First-principles data

Q: What does PBE give for a (11-20) slab of α-LiAlO2 [R-3m, #166] (12.7 Å film)?
A: The avg. NN distance rNN is 1.917 angstrom, the height difference between the highest and lowest nuclei in the film is 11.34 angstrom and the shortest interatomic distance is 1.776 angstrom.

Task: estimate the PBEsol result for a (010) slab of orthorhombic NiCu5 [Cmmm, #65] (15.9 Å film).
Answer: avg. NN distance rNN 2.480 angstrom, height difference between the highest and lowest nuclei in the film 14.09 angstrom and shortest interatomic distance 2.452 angstrom

Q: What does PBEsol give for a (100) slab of tetragonal KCdSb [P4/nmm, #129] (9.6 Å film)?
A: The avg. NN distance rNN is 3.064 angstrom, the height difference between the highest and lowest nuclei in the film is 7.371 angstrom and the shortest interatomic distance is 2.788 angstrom.

Q: What does r²SCAN+D3(BJ) give for a 2D slab of 1T-TiSe2 (1 layer)?
A: The avg. NN distance rNN is 2.550 angstrom, the separation of the outermost nuclei along the surface normal is 3.053 angstrom and the a is 3.539 angstrom.